Calculated properties

Task: estimate the MS0 result for a rubidium atom occupying a potassium lattice site (14-fold site) in monoclinic K3Sb2 (No. 15) (substituted fraction x = 1/18).
Answer: electronic density of states near the Fermi level (within about 0.4 eV) 0.699 states/eV per atom